{"formula": "elemental tantalum", "sg": "Im-3m", "case": "pair made of a lattice vacancy and a substitutional vanadium impurity, in the lowest form on its migration path", "xc": "r2SCAN meta-GGA", "remark": "a rival form or path lies close; the same calculation in PBEsol missed its lab check", "lowest eigenvalue of the elastic dipole tensor (positive for lattice expansion) [eV]": -15.1, "intermediate eigenvalue of the elastic dipole tensor (positive for lattice expansion) [eV]": -15.1, "highest principal component of the elastic dipole tensor, P_max (positive for expansion of the host) [eV]": -14.6}
{"formula": "monoclinic HfO2", "sg": "P21/c", "case": "Ba on Hf's site next to interstitial Cu, in its lowest form at each charge", "xc": "HSE06 hybrid DFT", "remark": "not checked against measurements", "min eig(Pij), elastic dipole tensor, q = -1, EF − E_VBM = 0 (positive for expansion) [eV]": 21.9, "intermediate principal double-force moment of the defect (elastic dipole, positive = expansive), charge -1, Fermi level at the top of the valence band [eV]": 31.9, "largest principal value of the elastic dipole tensor in charge state -1 with the Fermi level at the VBM (positive for lattice expansion) [eV]": 43.7}
{"formula": "rutile germanium(IV) oxide", "case": "(V_O–Sb_Ge) defect complex, in its lowest form at each charge", "xc": "r2SCAN meta-GGA", "remark": "the pair may not be bound; not checked against measurements", "min eig(Pij), elastic dipole tensor, q = +3, EF − E_VBM = 0 (positive for expansion) [eV]": 7.5, "intermediate principal double-force moment of the defect (elastic dipole, positive = expansive), charge +3, Fermi level at the top of the valence band [eV]": 22.5, "largest principal value of the elastic dipole tensor in charge state +3 with the Fermi level at the VBM (positive for lattice expansion) [eV]": 23.6}
{"formula": "wurtzite zinc monoxide", "sg": "P63mc", "case": "Ag_Zn, in its lowest form at each charge", "xc": "HSEsol", "remark": "not checked against measurements", "lowest eigenvalue of the elastic dipole tensor in charge state 0 (positive for lattice expansion) [eV]": 4.4, "second-largest principal component of the elastic dipole tensor for charge state 0 (positive if the defect expands the lattice) [eV]": 7.6, "maximum eigenvalue of the elastic dipole tensor Pij for q = 0 (positive = expansive) [eV]": 7.6}